According to GGA-PBEsol, VW2NbC4 [Pmm2] (at a pressure of 5 GPa) has a density of states within about 0.2 eV of the Fermi level of 0.647 states/eV per atom. According to LDA, a two-dimensional structure of Pb3SO6 has a mean electron effective mass of 0.61 m_e.